Computed values

| Crystal | Symmetry | Method | Remark | Formation energy from the elements [eV/atom] |
|---|---|---|---|---|
| Pt3Au | Cmmm | DFT (LDA) | - | 0.05 |
| CoPt4Cu3 | P3m1 | PET-OMat-S (machine-learned potential) | - | -0.09 |
| Pb4SSe2Te | Cccm | DFT (LDA) | - | -0.50 |
| In2ZrC | P63/mmc | r²SCAN+SOC | - | 0.62 |
| Cu2CdHfSe4 | P1 | SG4 | doubtful: it includes the strain energy of another functional's geometry | -0.45 |
| Ni4Ag | I4/m | SevenNet-l3i5 (machine-learned potential) | - | 0.17 |
| GaAl6NAs6 | Cm | r²SCAN+D3(BJ) | doubtful: it includes the strain energy of another functional's geometry | -0.60 |
| HfSn2PtS8 | C2/m | DFT (r2SCAN) | - | -0.77 |